First-principles data

| compound | symmetry | case | theory | remark | result | measured |
|---|---|---|---|---|---|---|
| Pt₃Ag₂ | - | (0001) slab, thickness: approx. 12 Å | HSE12s | - | density of states within about 0.2 eV of the Fermi level 0.296 states/eV per atom | - |
| Cu₂RhSe₄ (001) surface | P2/m | 5.7 Å thin film | r²SCAN | - | work function 5.2 eV | - |
| CsCaSbCl₆ (11-20) surface | P312 | 10.5 Å thin film | HSE | - | ionization energy 7.3 eV | - |
| Y3Au2Zn3 | Cmcm | (110) surface, 8.1 Å film | r²SCAN | - | surface energy 1.3 J/m2 | - |
| YGeS (101) surface | P4/nmm | 6.9 Å thin film | DFT-LDA | doubtful: it includes the strain energy of another functional's geometry | surface energy 1.0 J/m2 | - |
| ScIn₃GaN₅ | R3m | Al(In) defect (site 1 of 3), 1 of 9 replaced | PET-MAD-S 1.6+D3(BJ) (machine-learned potential) | - | substitution energy -3.0 eV | - |
| SrMnPdAs₂ | I-4m2 | - | LDA+SOC | - | density of states within about 0.2 eV of the Fermi level 0.556 states/eV per atom; largest spin moment on one atom 3.040 μB; largest orbital moment on one atom, in size 0.026 μB | - |
| MnPdAl2 | P4/mmm | (110) surface, 6.0 Å film | GGA-PBEsol | - | work function 4.8 eV | - |
| InAl₂NP₂ (100) surface | I-4m2 | 3.7 Å thin film | r²SCAN | - | ionization energy 4.9 eV | - |
| MgFeSn₂O₆ | R3 | neutral Sn(Fe) defect, relative to the pure elements, supercell of 40 atoms | r²SCAN | doubtful: the reference from which the result counts may be unsound | defect formation energy 0.8 eV | - |
| VCo8 | I4/mmm | (110) surface, 20.9 Å film | GGA-PBEsol | doubtful | density of states within about 0.2 eV of the Fermi level 1.217 states/eV per atom; spin polarisation near the Fermi level -60.74 %; largest spin moment on one atom 1.583 μB | - |
| Hf2PdH2 | I4/mmm | (101) surface, 6.1 Å film | r²SCAN | - | density of states within about 0.2 eV of the Fermi level 0.612 states/eV per atom | - |
| HfPd₂Ag | P4/mmm | neutral V(Ag) defect, periodic cell with 32 atoms | vdW-DF3-opt2 | - | density of states within about 0.4 eV of the Fermi level 0.379 states/eV per atom | - |
| Si₃CSn₂ (010) surface | Cm | 7.7 Å thin film | GGA-PBEsol | - | surface energy 1.1 J/m2 | - |
| Mg₄Rh₅Zn (110) surface | P4/mmm | 8.7 Å thin film | rev-vdW-DF2 | - | work function 4.7 eV | - |
| In₃GaO₆ | R-3 | Sn(Ga) defect (site 1 of 2), 1 of 4 replaced | r²SCAN-L | - | calculated widest gap near the Fermi level 1.405 eV; calculated gap between filled and empty levels 0.000 eV | - |
| BaPt₂As₂ | I4/mmm | Ge(As) defect, 1 of 10 replaced | HSE | doubtful: it includes the strain energy of another functional's geometry | substitution energy 0.2 eV | - |
| MgCd₂S₃ (010) surface | Cmc2₁ | 10.6 Å thin film | r²SCAN+rVV10+SOC | doubtful: it includes the strain energy of another functional's geometry | surface energy 0.6 J/m2 | - |
| Mg₂InBi | Pmmn | - | GGA-PBEsol | doubtful | density of states within about 0.4 eV of the Fermi level 0.444 states/eV per atom | - |
| NbW₂AlN₄ | Pm | neutral V(N) defect (site 2 of 4), relative to the pure elements, supercell of 32 atoms | GGA-PBEsol | - | defect formation energy 1.3 eV | - |
| SrPtZn (100) surface | P4/nmm | 8.7 Å thin film | HSE | - | work function 3.1 eV | - |
| Sr₂AgAl (100) surface | P2₁/m | 11.9 Å thin film | PET-OMat-S (machine-learned potential) | - | surface energy 0.4 J/m2 | - |
| wurtzite GaP (11-20) surface | P6₃mc | 3.8 Å thin film | DFT-LDA | - | electron affinity 3.9 eV | GaP (cubic, F-43m): electron affinity = 4 eV |
| Nb₈N | P4₂/mnm | S(N) defect, 1 of 4 replaced | AM05 | - | density of states within about 0.4 eV of the Fermi level 0.863 states/eV per atom | - |